With r2SCAN with semicore states, we obtain for an O atom (bonded to 3 Ga at 1.80 to 1.99 Å) in a-InGaZnO4 cooled at a rate of 270 × 10¹² K/s (defect-free, quenched sample 4) (remark: such values missed their lab check; a learned potential made the glass) an electric quadrupole coupling constant C_Q of the O-17 nucleus of 4.46 MHz.